With DFT (PBEsol), we obtain for tetragonal In2GaP2As in No. 119 (+3% biaxial strain in the (001) plane) (remark: without LO-TO splitting) a highest optical phonon frequency at Γ of 310 cm-1. With DFT (PBEsol), we obtain for ZnAc2O4 in I4/mmm a bulk elastic modulus of 147 GPa. With hybrid DFT (HSE06), we obtain for chalcopyrite CdSnSb2 (+2.4% biaxial strain in the (100) plane) an energy relative to the unstrained structure of 7.712 meV per atom and a mean in-plane stress σ∥ (positive = tensile) of 1.254 GPa. Calculations on Zn2C in P63/mmc with WC yield a DOS near EF (about ±0.2 eV) of 0.355 states/eV per atom. With hybrid DFT (HSE06), we obtain for tetragonal PtCu5 in No. 123 a calculated band gap of 0.00 eV. With DFT (r2SCAN), we obtain for orthorhombic NbTiMo2 in No. 44 a ρ(300 K) of 14.6 μΩ cm. Calculations on orthorhombic VMoP2 in No. 26 with DFT (PBEsol) yield a lowest zone-centre optic mode frequency (negative when imaginary) of 177.7 cm-1, a λ of 0.490 and an electronic mean free path ℓ at 300 K of 3.275 nm. Calculations on rhombohedral Hf2Ti3Mn in No. 166 with optPBE-vdW yield a DOS near EF (about ±0.2 eV) of 1.377 states/eV per atom. Calculations on Mg3NBi in Pm-3m (at 10 GPa) with DFT-LDA yield a V/N of 15.1 Å³ per atom. Calculations on cubic WCu3 in No. 221 with hybrid DFT (HSE06) yield a calculated band gap of 0.00 eV. Calculations on tetragonal AlNbO4 (aluminum orthoniobate) in No. 119 with HSE06+BSE yield an electron–hole binding energy of the lowest direct excitonic state of 0.526 eV, an energy of the first bright exciton of 2.646 eV and a n at 589 nm including e–h interaction of 2.305. With r2SCAN+D3(BJ)-ATM+SOC, we obtain for Cu2ZnGeTe4 in I-4 (-1% biaxial strain in the (001) plane) a V/N of 26.6 Å³ per atom. With DFT (PBEsol), we obtain for rhombohedral Pt2Au3 in No. 166 (+1% biaxial strain in the (0001) plane) (remark: without LO-TO splitting) a highest optical phonon frequency at Γ of 170 cm-1. With DFT (r2SCAN), we obtain for hexagonal VIrRh in No. 194 (remark: without LO-TO splitting) a highest optical phonon frequency at Γ of 280 cm-1. Calculations on C15 TaV2 in Fd-3m with DFT-LDA yield a DOS near EF (about ±0.2 eV) of 1.535 states/eV per atom. With EAM (force field), we obtain for orthorhombic MoAl in No. 51 (remark: without LO-TO splitting) a highest optical phonon frequency at Γ of 278 cm-1. Calculations on tetragonal Cs4Sr4AsPBi2 in No. 107 with r2SCAN+D3(BJ)+SOC yield a V/N of 44.1 Å³ per atom. Calculations on CaSr2Br6 in R-3m with PBE0 yield a calculated band gap of 6.26 eV. Calculations on hexagonal SnMgSe2 in No. 186 with rVV10 yield a lowest zone-centre optic mode frequency (negative when imaginary) of 20.32 cm-1. With hybrid DFT (HSE06), we obtain for monoclinic MgZnSi2As4 in No. 7 a D_calc of 4.088 g cm⁻³, a mean NN distance of 2.394 Å, an a-axis length of 6.553 Å, a unit-cell edge length b of 6.823 Å, a c of 10.41 Å and a conventional unit cell angle β of 128.9 deg. Calculations on L12 Mn3Pt in Pm-3m (+1.2% uniaxial strain along [110]) with hybrid DFT (HSE06) yield a magnetic moment per atom of 3.30 μ_B/atom. With AM05, we obtain for Au2In in I4/mmm (remark: without LO-TO splitting) a highest optical phonon frequency at Γ of 151 cm-1. With DFT (PBEsol), we obtain for hexagonal Zr2NS in No. 194 a formation energy of -1.82 eV atom⁻¹. Calculations on trigonal Ga3AlN2P2 in No. 156 (+1.5% uniaxial strain along [11-20], other dimensions held) with DFT-LDA yield a DOS near EF (about ±0.2 eV) of 0.088 states/eV per atom.